crystal  space group  case  method  remark  energy of substitution [eV]
InAl5Sb6  P3m1  Sn substituting for In, 1 in 4  DFT-LDA  doubtful: it includes the strain energy of another functional's geometry  1.0